Simulation summary

r²SCAN gives chalcopyrite CuBS2 (remark: doubtful: it includes the strain energy of another functional's geometry) a formation energy of -0.46 eV per atom.